## HfZrAg in I4mm
MACE-MPA-0 (machine-learned potential) results
C44: 64.93 GPa
polycrystalline Poisson's ratio ν (Hill average): 0.329
polycrystalline longitudinal sound velocity: 4.015 km/s
polycrystalline shear wave velocity: 2.025 km/s
elastic Debye temperature θ_D: 244.8 K